At the r²SCAN+rVV10 level, zinc-blende SnGe shows a magnetic moment of 0.00 μ_B/atom. According to DFT-r2SCAN, Y5Ir2Te2 (Cmce) (remark: the magnetic order is undecided) has a magnetic moment of 0.11 μ_B/atom. At the r²SCAN+rVV10 level, HgZn3Te4 (P-43m) shows a shear modulus G of 21 GPa and a Young's modulus of 55 GPa. At the DFT-r2SCAN level, Na₂ZrO₃ (C2/m, no. 12) shows a mean atomic volume of 12.4 Å^3/atom. According to DFT-r2SCAN, ScIrIn5 (P4/mmm) has a mean atomic volume of 21.9 Å^3/atom. According to DFT-r2SCAN, Na2Mg5InSn2 (I4/mmm) has a magnetic moment of 0.00 μ_B/atom. At the DFT-r2SCAN level, the (121̄) surface of KN₃O₄ (P2₁/c, no. 14) shows a surface energy γ of 0.12 J m⁻². According to r²SCAN, without spin-orbit coupling, over all directions, MgGeO₃ ilmenite has an average electron effective mass of 0.37 m_0. At the r²SCAN+rVV10 level, the (010) surface of orthorhombic BiVO₄ shows a surface energy γ of 0.50 J m⁻². According to DFT-HSE06, Y₄O₄S₃ (Amm2, no. 38) has a HSE06 Fermi surface complexity factor for electrons of 3.2, a HSE06 electron effective mass along the lightest direction of 0.15 m_0, a maximum eigenvalue of the electron effective mass tensor at the HSE06 level of 4.23 m_0, a smallest HSE06-calculated vertical energy difference between the electron band and the next band near the CB edge of 0.89 eV, an assured n-type complexity factor calculated with the HSE06 hybrid functional of 3.2 and an assured electron density-of-states effective mass (HSE06) of 0.86 m_0. At the DFT-HSE06 level, Hg₂Mo₂O₇ (P1̄, no. 2) shows a calculated band gap of 3.39 eV. At the DFT-r2SCAN level, the (311) surface of TiVTc2 (Fm-3m) shows a surface energy γ of 3.20 J m⁻².